First-principles data

At the r2SCAN+rVV10 level, apatite-type SVAP shows a magnetic moment per atom of 0.00 μB/atom.
At the r²SCAN level, AlMgLiF6 (space group P321, No. 150) shows a magnetic moment per atom of 0.00 μB/atom.
At the r²SCAN level, Al2NiCo (space group P4/mmm, No. 123) shows a magnetic moment per atom of 0.18 μB/atom.
At the r²SCAN level, Y2Mo3O12 (space group C2/c) shows a magnetic moment per atom of 0.00 μB/atom.
According to r²SCAN, RuHfGe (space group P-62m, No. 189) has a magnetic moment per atom of 0.00 μB/atom.
According to r²SCAN, SnCoEr (space group Pnma, No. 62) (remark: 4f moments left out) has a magnetic moment per atom of 0.00 μB/atom.
At the r²SCAN level, orthorhombic perovskite RuPbO3 (space group Pnma, No. 62) shows a magnetic moment per atom of 0.40 μB/atom.
According to HSE, tetragonal strontium tungsten oxide has a magnetic moment per atom of 0.00 μB/atom.